First-principles data

1. tetragonal P42/nmc ZrO2 with Ge and Sn substituting 6.25% and 6.25% of the cations, respectively, stress-free, one quasi-random Zr28Ge2Sn2O64 cell: r2SCAN+rVV10 (remark: not checked against measurements; the cell is held, and may deform if free) one third of the trace of the optical dielectric tensor 4.98
2. polar orthorhombic (Pca21) HfO2 with Sc on 6.25% of the cation sites and P on 6.25% of the cation sites, stress-free, one quasi-random Hf28Sc2P2O64 cell: DFT-PBEsol (remark: not checked against measurements) one third of the trace of the optical dielectric tensor 5.00